First-principles data

TiSTe, sheet, keeping the HfSTe lattice by HSEsol → electron affinity (EA) 4.67 eV
CuRh2O4 [Fd-3m], +1.5% uniaxial strain along [110], other dimensions held by AM05 → magnetic moment per atom 0.08 Bohr magnetons per atom
WMoSe<sub>4</sub> [P-6m2, #187] by PET-OMAD-S+D3(BJ) (machine-learned potential) → average volume per atom 18.8 Å³ per atom
Co2Cu3 [R-3m], +3% biaxial strain in the (0001) plane by DFT-PBEsol → length of lattice vector a 2.544 Å, c lattice constant 30.49 Å, crystallographic density D<sub>x</sub> 8.989 g cm⁻³, mean nearest-neighbor separation 2.501 Å, d<sub>min</sub>(Cu–first shell) 2.500 Å, maximum first-shell Cu–neighbour separation r<sub>max</sub> 2.544 Å